| formula | space group | system | theory | remark | result |
|---|---|---|---|---|---|
| Ne–Fe pair (neutral atoms, isolated) | - | zero of energy at infinitely separated atoms, lowest electronic state obtained | scalar-relativistic Hartree-Fock | not checked against measurements | interaction energy (1 Å apart) 48.75 eV; interaction energy (1.1 Å apart) 31.64 eV; interaction energy (1.2 Å apart) 19.88 eV; interaction energy (1.3 Å apart) 12.59 eV; interaction energy (1.4 Å apart) 8.115 eV; interaction energy (1.5 Å apart) 5.377 eV |
| single P-for-Si substitution 0.6 Å beneath the terminating Ni layer of δ-Ni2Si(100) | - | lattice parameters b < a < c | r²SCAN+rVV10 on rescaled rev-vdW-DF2 geometries | the same calculation in rev-vdW-DF2 missed its lab check on pure metals; the clean slab may be magnetic | substitution energy (P taken from gaseous PH3 minus 3/2 H2, Si returned to solid Si) -0.82 eV |
| non-crystalline In–Ga–Zn oxide with [In]:[Ga]:[Zn] = 1:4:1 | - | O atom (bonded to 1 In and 3 Ga; to 1 In and 2 Ga without the defect; 3.33 Å from the defect) at an O vacancy holding one H (charge -1; as H on metal; the missing O was bonded to 1 In and 2 Ga; nearest metals Ga at 1.7 Å, In at 1.8 Å, Ga at 2.3 Å, Ga at 3.2 Å and Ga at 3.3 Å) | HSE06 on r²SCAN geometries | such values missed their lab check; a learned potential made the glass; metals trap two of the electrons, and in HSE06 such forms are almost never as stable as charge +1 | quadrupole coupling C_Q of ¹⁷O 2.88 MHz |
| step Al(Me-amd)(C2H5)_ad → Al(Me-amd)_ad + C2H5_ad on the Al/Ni-terminated NiAl(110) slab | - | Me-amd: N,N'-dimethylacetamidinate | RPBE//rev-vdW-DF2 | this method puts whole depositions too far uphill | reaction energy (each species adsorbed separately) 0.15 eV |
| underdense amorphous InGaZnO4 of density 5.53 g/cm³ | - | O atom (bonded to 2 In and 1 Ga; 2.73 Å from the defect) at an O vacancy (charge +2; the missing O was bonded to 2 In and 1 Ga; nearest metals In at 2.2 Å, Ga at 2.3 Å, In at 2.4 Å, In at 3.3 Å and Ga at 3.6 Å) | HSE06 on r²SCAN geometries | such values missed their lab check; a learned potential made the glass | quadrupole coupling C_Q of ¹⁷O 5.21 MHz |
| splitting of chemisorbed SiClF into adsorbed SiF and a chlorine adatom on Si-terminated NiSi2(111) | - | - | rev-vdW-DF2 | - | Si-Cl distance in the transition state (breaking bond) 2.43 Å; magnitude of the transition state's imaginary frequency (rigid slab) 81 cm-1; net Bader charge on the adsorbate in the transition state -0.38 e; zero-point correction to the forward barrier -0.02 eV |
| Cl–Kr pair (neutral atoms, isolated) | - | head-on impact, CM-frame energies, lowest electronic state obtained | scalar-relativistic ωB97M-V | not checked against measurements | distance of closest approach (at 1 eV) 2.264 Å; distance of closest approach (at 3 eV) 2.000 Å; distance of closest approach (at 10 eV) 1.677 Å; distance of closest approach (at 30 eV) 1.361 Å; distance of closest approach (at 100 eV) 1.056 Å; distance of closest approach (at 300 eV) 0.780 Å |
| one N atom replacing one O atom in amorphous In-Ga-Zn oxide (In:Ga:Zn atomic ratio 4:1:1) | - | site average, EF at the conduction-band edge, referenced to ½N2 and ½O2 | HSE | a learned potential made the glass; not checked against measurements, and a related check on crystals missed | formation energy (charge +1) 5.31 eV; formation energy (charge -1) 4.37 eV |
| zinc-blende indium phosphide | F-43m | F_i, charge state -1, free-carrier scattering neglected | HSE06 (partly with r²SCAN force constants) + T-matrix and Boltzmann transport | the same calculation in r2SCAN missed its lab check on dopants that give free carriers; the defect's scattering is probably a little low | threshold defect concentration (lowering the lattice thermal conductivity at 300 K by 10%) 9.2e+18 cm⁻³; threshold defect concentration (lowering the lattice thermal conductivity at 300 K by 50%) 1.3e+20 cm⁻³ |
| decomposition of adsorbed BOC(CF3)(CHC(CF3)(O)) to adsorbed hexafluoroacetylacetonate and an adsorbed boron atom on Ir(211) | - | hfac: hexafluoroacetylacetonate | RPBE//rev-vdW-DF2 | - | activation barrier from the adsorbed reactant 1.03 eV |
| amorphous Al2O3 film surface with an areal OH density of 7.2/nm² | - | reaction Ru(tmm)(CO)3 → Ru(tmm)(CO)2* + CO (Ru(tmm)(CO)3 = tricarbonyl(trimethylenemethane)ruthenium) at a full inhibitor layer of bis(dimethylamino)dimethylsilane (bound by SiMe2(NMe2)2 + H* → SiC4H12N* + C2H7N; 1.8 per nm²), 1.11 nm² supercell | optB88-vdW//r²SCAN+rVV10 | not checked against measurements; one patch of a glass that a learned potential made; the slab has a lower form | reaction energy (from the separated reactants to the adsorbed products) 1.17 eV; reaction energy (from the separated reactants to the separated products) 1.41 eV |
| electron-induced loss of a singly charged chlorine cation from gas-phase Si(CF3)Cl leaving neutral Si(CF3) and 2 free electrons | - | - | B2GP-PLYP-D3(BJ)//ωB97X-D3(BJ) | not checked against measurements | thermochemical threshold energy at 0 K 17.30 eV |
| an isolated pair of neutral Br and Tl atoms | - | lowest electronic state found, relative to the separate atoms | scalar-relativistic CCSD(T) | not checked against measurements; lacks spin-orbit coupling, which matters here | interaction energy (1.1 Å apart) 156.5 eV; interaction energy (1.2 Å apart) 101.1 eV; interaction energy (1.3 Å apart) 66.07 eV; interaction energy (1.4 Å apart) 43.20 eV; interaction energy (1.5 Å apart) 27.95 eV; interaction energy (1.6 Å apart) 17.61 eV |
| amorphous SiO2 film surface with an areal OH density of 4.1/nm² | - | MoO2Cl2 adsorbed on a full inhibitor layer of methanesulfonic acid (bound by MeSO3H + OH* → CH3SO3* + H2O; 3.4 per nm²), less one molecule per cell,, 1.45 nm² supercell | transition-state theory on HSE06-D3(BJ)//r²SCAN+rVV10 | not checked against measurements; one patch of a glass that a learned potential made; the slab has a lower form; with estimated vibrations | Arrhenius activation energy of molecular desorption (400 °C) 0.69 eV; log10 of the rate constant of molecular desorption in s⁻¹ (250 °C) 9.8; log10 of the rate constant of molecular desorption in s⁻¹ (400 °C) 11.3; log10 of the rate constant of molecular desorption in s⁻¹ (550 °C) 12.2 |
| clean Ru(0001) surface | - | band of the rock of CH3 bonded to Si (mixed with the rock of CH3 bonded to Ru and Si; one mode per cell) at the reacting site before the step Cl* + SiMe3* → SiMe3Cl (earlier: SiMe3Cl dissociates at its bond to Cl), cell area 1.0 nm² | GGA-PBEsol | not checked against measurements | infrared intensity (per cell, field normal to the surface) 0.6 km/mol |
| gas-phase dissociation SiF(NHMe) → SiF + NHMe | - | - | r²SCAN-D4//ωB97X-D3(BJ) | not checked against measurements | bond dissociation energy at 0 K 4.21 eV |
| diamond cubic Si | Fd-3m | Sb on Si's site next to interstitial N, net spin 1 μB at charge +1 and 0 μB at charge 0 | HSE | - | transition level above valence band (+1/0) 0.40 eV; transition level below conduction band (+1/0) 0.75 eV |
| amorphous Si3N4 with surface densities of 4.3 NH2 and 4.3 NH per nm² | - | H2 adsorbed on a full inhibitor layer of HCOOH (bound by HCOOH + NH2* → CHO2* + NH3; 4.3 per nm²), 1.16 nm² supercell | ωB97M-V//r²SCAN+rVV10 | r2SCAN+rVV10 missed its lab check on layers' densities and losses; one patch of a glass that a learned potential made; the slab has a lower form | molecular adsorption energy (negative if bound) -0.13 eV |
| sinoite (disilicon dinitride oxide) | - | Fe_Si, charge +1, spin 3/2, about C1 symmetry, nucleus: N with 2 Si at 1.75 to 1.76 Å and 1 Fe at 1.79 Å, 1.79 Å from the atom with the most spin | HSE | the ground state is unsure | principal ¹⁴N hyperfine value (smallest in size) -5.04 MHz; principal ¹⁴N hyperfine value (middle in size) 5.26 MHz; principal ¹⁴N hyperfine value (largest in size) 12.9 MHz; core-polarization part of the isotropic ¹⁴N hyperfine coupling 0.62 MHz |
| hydrogen interstitial defect in a-In-Zn-O, In/Zn = 1/3 | - | 153-atom model no. 6 | DD-PBE0 + transition-state theory with r²SCAN prefactors | a learned potential made the glass; the activation energy is too high, to judge by measurements | activation energy of the defect's diffusivity (charge +1, 100 to 400 °C) 1.52 eV; log10 of the diffusivity's Arrhenius prefactor in cm²/s (charge +1, 100 to 400 °C) -1.3 |
| disordered fcc Cu0.5Pt0.5 alloy | - | - | r²SCAN | - | mean Bader charge of Cu 0.30 e; mean Bader charge of Pt -0.30 e |
| SiI3OC(CH3)(CHC(CH3)(O)) adsorbed on Si-terminated MnP-type RhSi(011) (axes b < a < c) | - | - | rev-vdW-DF2 | a lower, chelated state may have been missed | O-Si bond length within the adsorbate 1.61 Å; longest Si-I bond length within the adsorbate 2.53 Å |
| P substituting for Sc at the Σ11 (113)[1-10] symmetric tilt grain boundary in L12 Al3Sc | - | 1.81 solute atoms per nm² | r²SCAN + Landauer transport | this method missed its lab check on pure metals' clean boundaries; the solute changed the boundary's structure; may not be converged | specific resistance added to the clean boundary's -0.3 fΩ m²; specific resistance 1.44 fΩ m²; mean electron reflection probability 45.2 %; Landauer conductance per area 0.3140 ×10¹⁵ S/m² |
| ZnTe | F-43m | antiphase boundary on (110), after sliding sideways from the ideal structure, under 2% tensile biaxial strain in the plane, repeated every 30 Å | HSE06 on r²SCAN geometries | not checked against measurements | computed band gap narrowing 0.842 eV; valence band edge relative to the perfect crystal's 0.551 eV; conduction band edge relative to the perfect crystal's -0.291 eV; computed band gap without the fault 1.954 eV |